Calculations on the (010) facet of arsenopyrite-type RuSbS with r2SCAN+rVV10 yield a surface energy of 1.4 J/m2.
With r²SCAN, we obtain for YIn3N4 (Cm) a theoretical least direct gap of 0.75 eV.
With r²SCAN, we obtain for Gd2Os3B5 (C2) a density of 11.24 g/cm³, an energy above competing phases of 7 meV/atom, a cohesive energy of 6.88 eV/atom and a states at Fermi level of 0.20 per eV per atom.
With r2SCAN+U, we obtain for a neutral O vacancy in CaNiSi2O6 (C2/c) (O-rich) a formation energy of 5.9 eV.
With r2SCAN+rVV10, we obtain for the (10-11) facet of rhombohedral HgIn2Te (R-3m) a surface energy of 0.5 J/m2.
Calculations on the (10-12) facet of hexagonal V2InN (P6_3/mmc) with r²SCAN yield a surface energy of 1.6 J/m2.
Calculations on tetragonal Pt2Ge (I4/mmm) with r²SCAN yield a shear modulus of 56 GPa and a Young's modulus of 154 GPa.
Calculations on chalcopyrite CGSe (I-42d) with HSE06 yield a theoretical least direct gap of 1.34 eV and a theoretical band gap with spin-orbit coupling of 1.27 eV. Measurements on it find a band gap of 1.68 eV (chalcopyrite, 300 K) and a band gap of 1.7 eV (chalcopyrite, 298 K).